Computed values

compound & space group & system & theory & remark & magnetic moment per atom [μB per atom] \\
\hline
tetragonal Ni3La4O10 & I4/mmm, no. 139 & -1.6% biaxial strain in the (001) plane & DFT-PBEsol & doubtful & 0.0 \\
tetragonal LiAsCr4O8 & I-4m2, no. 119 & - & vdW-DF & - & 0.0 \\